Task: estimate the MACE-MPA-0 (machine-learned potential) result for SnGeBi2Sb2S8 (P2) (remark: without LO-TO splitting).
Answer: highest zone-center phonon frequency 285 cm⁻¹

Q: What does PBE+D3(BJ) give for hexagonal tantalum(IV) sulfide (P6$_3$mc) (keeping the TaSe$_2$ lattice)?
A: The mean distance to the nearest neighbour is 2.504 Å and the mean distance from the S site to its 3 nearest neighbours is 2.504 Å.

Q: What does optB86b-vdW give for cubic RhRu$_3$ (Pm$\bar{3}$m)?
A: The density of states within about 0.2 eV of the Fermi level is 0.981 states/eV per atom and the mean Fermi velocity is 6.151 10⁵ m/s.

Q: What does PET-OMat-S (machine-learned potential) give for tetragonal Fe$_2$O$_6$PbSn (P4/mmm)?
A: The volume is 12.0 Å³ per atom.

Task: estimate the PBE0@PBE result for tetragonal Li$_2$NbO$_6$Ta (P4/mmm).
Answer: calculated band gap 4.09 eV

Q: What does PET-OMAD-S (machine-learned potential) give for KYAu10 (P6/mmm)?
A: The elastic constant C44 is 23.87 GPa.

Task: estimate the DFT-r2SCAN result for Zr2WMo3N6 (P3m1) (-1% biaxial strain in the (11-20) plane).
Answer: strain normal to the (11-20) plane 0.785 %

Task: estimate the DFT (LDA) result for cubic nickel monosulfide (Fm$\bar{3}$m) (+4.5% uniaxial deformation along [111]).
Answer: net magnetic moment 0.00 μB per atom

Q: What does DFT-PBE give for monoclinic GaH$_2$O$_4$Y (Pm) (-2% equibiaxial strain in (001))?
A: The energy relative to the unstrained cell is 5.340 meV/atom and the mean in-plane stress, positive in tension is -4.104 GPa.

Task: estimate the DFT-PBE result for orthorhombic Ge$_3$Si$_2$Sn$_3$ (Pmm2) (remark: doubtful: it includes the strain energy of another functional's geometry).
Answer: formation energy 0.12 eV per atom

Task: estimate the DFT (LDA) result for monoclinic GeO$_4$Pb$_3$ (Cm).
Answer: formation energy -1.20 eV per atom

Task: estimate the MACE-MPA-0+D3(BJ) (machine-learned potential) result for monoclinic CuO$_6$Sn$_2$Zn (Cm) (remark: doubtful: it relaxed to a cell whose proportions differ from the given one's by over 8%; without LO-TO splitting).
Answer: highest zone-center phonon frequency 615 cm⁻¹

Q: What does PET-MAD-S 1.6+D3(BJ) (machine-learned potential) give for rhombohedral C$_7$Si$_6$Sn (R3m)?
A: The lowest optical phonon at the zone centre (negative if imaginary) is 84.56 cm⁻¹.

Q: What does DFT (LDA) give for orthorhombic MoO$_9$W$_2$ (Cmmm)?
A: The volume is 13.5 Å³ per atom.

Task: estimate the DFT-r2SCAN result for monoclinic scandium aluminate (C2/m) (remark: doubtful: it includes the strain energy of another functional's geometry).
Answer: formation energy -3.60 eV per atom

Q: What does DFT-PBE give for tetragonal Br$_2$ClCsPb (P4/mmm) (-1.5% uniaxial deformation along [100])?
A: The mean electron effective mass is 0.23 electron masses.

Task: estimate the PBE+D3(BJ) result for orthorhombic Cd$_3$MgS$_2$Se$_2$ (Amm2) (+2.4% equibiaxial strain in (010)).
Answer: mean electron effective mass 0.12 electron masses

Task: estimate the DFT-PBEsol result for rhombohedral As$_4$GaIn$_3$ (R3m) (+0.8% equibiaxial strain in (0001)).
Answer: volume 27.1 Å³ per atom

Task: estimate the DFT-PBE result for NaFeAs (P4/nmm) (-2% biaxial strain in the (001) plane).
Answer: volume 17.8 Å³ per atom

Task: estimate the HSE06@PBE result for SnGeSi2O8 (Pm) (-2.25% biaxial strain in the (100) plane).
Answer: calculated smallest direct gap 4.665 eV

Task: estimate the SevenNet-l3i5+D3(BJ) (machine-learned potential) result for Na3LiS4 (P-3m1).
Answer: formation energy -0.96 eV per atom

Task: estimate the DFT-PBE result for rhombohedral IGZO (R3m) (-1.6% equibiaxial strain in (0001)).
Answer: volume 11.9 Å³ per atom

Task: estimate the HSE06@PBE result for a two-dimensional structure of MoSe$_3$TeW (uniaxially strained by +0.75% along a shortest lattice vector).
Answer: calculated band gap 1.88 eV

Q: What does DFT-r2SCAN give for B1 niobium(IV) carbide?
A: The density is 7.745 g/cm³, the mean distance to the nearest neighbour is 2.240 Å, the lattice constant a is 4.481 Å and the mean distance from the Nb site to its 6 nearest neighbours is 2.240 Å.
As measured, NbC (Fm-3m) has a density of 7.78 g/cm³ (B1 (rock salt)) and a = 4.458 Å (fcc).